First-principles data

Calculations on Pd4AuSb in #12 with DFT-r2SCAN yield an interband part of Im ε(ω) at a photon energy of 3 eV of 9.5 and an interband part of Im ε(ω) at a photon energy of 5 eV of 6.3.